First-principles data

Task: estimate the r2SCAN meta-GGA result for Nb5Bi (space group C2/m).
Answer: magnetic moment 0.00 μB/atom